| compound | symmetry | method | calculated band gap Eg [eV] |
|---|---|---|---|
| cubic K4BaNp3O12 | Im-3m, no. 229 | DFT-HSE06 | 3.55 |